compound; symmetry; system; method; result
HfTi4C5; C2/m; (100) surface, 8.9 Å film; HISS; calculated E_gap 0.00 eV
VRuGa; I4mm; Mn substituting for V, 1 in 9; PBEsol; "D(E) averaged from about 0.4 eV below to about 0.4 eV above EF 0.652 states/eV per atom; spin polarization around the Fermi energy 1.01 %; total spin moment ms of the cell 0.975 Bohr magnetons; largest local spin magnetic moment μ_spin 1.810 Bohr magnetons"
BiAu4Pd3; I4/mmm; point defect Ag_{Pd} (next to 8 Au and 4 Pd), 1/15 substitution; EV93; D(E) averaged from about 0.4 eV below to about 0.4 eV above EF 0.419 states/eV per atom
Cu4NiCo; R-3m; (11-20) slab, 3.8 Å slab; SevenNet-l3i5 (machine-learned potential); surface formation energy 1.13 J m-2